Computed values

According to r²SCAN+D3(BJ), BaIn2Ga2 [I4/mmm, tetragonal] (+2.4% biaxial strain in the (110) plane) has an electronic density of states near the Fermi level (within about 0.2 eV) of 0.247 states/eV per atom.
At the HISS+SOC level, BiSb3STe5 [Pm] (remark: doubtful: the gap is so narrow that the bands may be crossed or inverted) shows a calculated direct band gap of 0.113 eV.
At the optB86b-vdW level, gallium antimonide (+1% biaxial strain in the (001) plane) shows an E_strained − E_unstrained of 1.292 meV/atom and an average in-plane stress (tensile positive) of 0.729 GPa.
At the DFT (PBEsol) level, GaAlB2As4 [Amm2, orthorhombic] (remark: without LO-TO splitting) shows an ω_max(Γ) of 605 1/cm.
According to OFR2, VIr2Zn [P4/mmm] (+2% biaxial strain in the (001) plane) has a V/N of 13.8 A^3/atom.
At the DFT (PBEsol) level, TiFe2Co2Au [Imm2, orthorhombic] (+2% biaxial strain in the (001) plane, other dimensions held) (remark: doubtful) shows an electronic density of states near the Fermi level (within about 0.2 eV) of 0.779 states/eV per atom, a spin polarization near EF of -37.89 %, a maximum spin magnetic moment on a single atom of 2.261 Bohr magnetons, an E_strained − E_unstrained of 12.62 meV/atom and an average in-plane stress (tensile positive) of 7.758 GPa.
At the DFT (PBEsol) level, BaPtAs2 [P2/m, monoclinic] (remark: without LO-TO splitting) shows an ω_max(Γ) of 228 1/cm.
According to DFT-LDA, LaLuP2 [R-3m, rhombohedral] has an electronic density of states near the Fermi level (within about 0.2 eV) of 0.125 states/eV per atom.
At the DFT (PBEsol) level, PbGeSi8 [R3m] (remark: without LO-TO splitting) shows an ω_max(Γ) of 478 1/cm.
According to DD-PBE0, Ca2Ga4Se5S3 [P1, triclinic] has a calculated band gap of 3.21 eV.
According to DFT (PBEsol), MgRuPd2 [P4/mmm] has a calculated band gap of 0.00 eV.
At the DFT (PBEsol) level, ZnTe [F-43m] (+2.4% uniaxial strain along [110]) shows an E_strained − E_unstrained of 2.782 meV/atom and a uniaxial stress (tension positive) of 1.499 GPa.
At the r²SCAN+D3(BJ) level, Nb2CdCl6 [C2/m, monoclinic] shows a formation energy per atom of -1.37 eV atom⁻¹.
According to DFT (PBEsol), WMoPt2Al4 [Pmmm] has a B0 of 192 GPa.
At the DFT (PBEsol) level, HfTiNbCu [P4mm, tetragonal] shows a B0 of 136 GPa.
Experimentally, Fe2O3 (R-3c) has an ordered moment of 4.9 μB (hematite, for Fe, bulk). According to BLYP, Fe2O3 [R-3c] has an electronic density of states near the Fermi level (within about 0.2 eV) of 0.823 states/eV per atom, a spin polarization near EF of -99.92 % and a maximum spin magnetic moment on a single atom of 0.865 Bohr magnetons.